Computed values

r2SCAN run on amorphous InGaZnO4, O atom (bonded to 2 Ga and 1 Zn; 3.66 Å from the defect) at interstitial H (charge -1; as a hydroxyl; nearest metals Ga at 2.4 Å, Ga at 2.5 Å, Zn at 2.8 Å, Ga at 2.9 Å and Ga at 3.1 Å) (remark: not checked against measurements; a learned potential made the glass; metals trap two of the electrons, and in HSE06 such forms are almost never as stable as charge +1; without the cell's charged background, about 0.2 eV higher per unit of positive charge; with the core hole its sign may differ) finished: initial-state O 1s binding-energy shift (relative to its element's mean in the defect-free film) = 0.13 eV, initial-state O 1s binding-energy shift (relative to the same atom without the defect) = 0.06 eV
r2SCAN run on amorphous In-Ga-Zn-O (In:Ga:Zn = 1:3:2), O atom (bonded to 1 In, 1 Ga and 1 Zn; 3.36 Å from the defect) at interstitial H (charge -1; as H on metal; nearest metals Ga at 1.6 Å, Zn at 2.0 Å, Ga at 2.6 Å, Ga at 2.9 Å and Ga at 3.0 Å) (remark: not checked against measurements; a learned potential made the glass; usually not the lowest form at this charge; without the cell's charged background, about 0.2 eV higher per unit of positive charge; with the core hole its sign may differ) finished: initial-state O 1s binding-energy shift (relative to its element's mean in the defect-free film) = -0.23 eV, initial-state O 1s binding-energy shift (relative to the same atom without the defect) = -0.04 eV
r2SCAN run on amorphous In-Ga-Zn-O (In:Ga:Zn = 10:1:1), O atom (bonded to 2 In and 1 Ga; 2.93 Å from the defect) at an O vacancy holding two H (charge 0; as two H on metals; the missing O was bonded to 3 In; nearest metals In at 1.7 Å, In at 2.3 Å, In at 2.3 Å, In at 3.1 Å and In at 3.6 Å) (remark: not checked against measurements; a learned potential made the glass; with the core hole its sign may differ) finished: initial-state O 1s binding-energy shift (relative to its element's mean in the defect-free film) = 0.09 eV, initial-state O 1s binding-energy shift (relative to the same atom without the defect) = -0.06 eV